Simulation summary

At the optB88-vdW level, Fe2Co2Pd (I4/mmm) shows a density of electronic states g(E) within roughly 0.2 eV on either side of the Fermi level of 0.805 states/eV per atom, a spin polarization near the Fermi level of -45.01 % and a maximum local spin moment of 2.560 μB.
At the DFT-r2SCAN level, rhombohedral Ru4Co intermetallic (R-3m) shows a density of electronic states g(E) within roughly 0.2 eV on either side of the Fermi level of 1.074 states/eV per atom, a spin polarization near the Fermi level of -7.16 % and a maximum local spin moment of 1.978 μB.
According to DFT (LDA), the (100) surface of tetragonal HfAgZn intermetallic (P4/nmm) (film 7.8 angstroms in thickness) has a density of electronic states g(E) within roughly 0.2 eV on either side of the Fermi level of 0.853 states/eV per atom.
According to DFT-r2SCAN, the (11-20) surface of MgY2S3 (P-3m1) (7.6 Å film) has a density of electronic states g(E) within roughly 0.2 eV on either side of the Fermi level of 0.347 states/eV per atom.
According to HSEsol, the (010) surface of monoclinic BaCaZn intermetallic (C2/m) (film 8.9 angstroms in thickness) has a density of electronic states g(E) within roughly 0.2 eV on either side of the Fermi level of 0.819 states/eV per atom.
According to DFT-PBEsol, the (10-10) surface of hexagonal ZrTiSn intermetallic (P-62m) (film 12.9 angstroms in thickness) has a density of electronic states g(E) within roughly 0.2 eV on either side of the Fermi level of 1.074 states/eV per atom.
According to DFT-HSE06, the (100) surface of tetragonal Au3In4Sn2 intermetallic (I-4m2) (film 9.3 angstroms in thickness) has a density of electronic states g(E) within roughly 0.2 eV on either side of the Fermi level of 0.340 states/eV per atom.
According to DFT-PBEsol, the (110) surface of tetragonal Ti4MoIr5 intermetallic (P4/mmm) (film 4.0 angstroms in thickness) (remark: doubtful) has a density of electronic states g(E) within roughly 0.2 eV on either side of the Fermi level of 0.902 states/eV per atom.
According to DFT-HSE06, the (110) surface of tetragonal Pd2NiAu intermetallic (P4/mmm) (film 7.9 angstroms in thickness) (remark: doubtful: the cells may be in different spin or electronic states, so their differences needn't come from the stated change) has a density of electronic states g(E) within roughly 0.2 eV on either side of the Fermi level of 0.268 states/eV per atom and a spin polarization near the Fermi level of -33.14 %.
At the vdW-DF-cx level, cubic iridium aluminum boride (Ir6Al2B) (Fm-3m) shows a density of electronic states g(E) within roughly 0.2 eV on either side of the Fermi level of 0.594 states/eV per atom.
At the DFT-HSE06 level, the (001) surface of VGa2Al8 (P-1) (20.8 Å film) shows a density of electronic states g(E) within roughly 0.2 eV on either side of the Fermi level of 0.399 states/eV per atom.
At the r2SCAN+SOC level, the (10-10) surface of HfTiSi (P-62m) (18.0 Å film) shows a density of electronic states g(E) within roughly 0.2 eV on either side of the Fermi level of 0.713 states/eV per atom.
At the DFT-HSE06 level, the (101) surface of Hf3Si2 (P4/mbm) (6.4 Å film) shows a density of electronic states g(E) within roughly 0.2 eV on either side of the Fermi level of 0.639 states/eV per atom.
According to DFT-HSE06, rhombohedral SrMgPd4Sn2 intermetallic (R-3m) has a density of electronic states g(E) within roughly 0.2 eV on either side of the Fermi level of 0.375 states/eV per atom.
According to DFT (LDA), the (001) surface of tetragonal hafnium antimonide (Hf2Sb) (I4/mmm) (film 14.2 angstroms in thickness) has a density of electronic states g(E) within roughly 0.2 eV on either side of the Fermi level of 1.216 states/eV per atom.
At the DFT-HSE06 level, the (110) surface of YRhPdIn (F-43m) (9.4 Å film) shows a density of electronic states g(E) within roughly 0.2 eV on either side of the Fermi level of 0.442 states/eV per atom.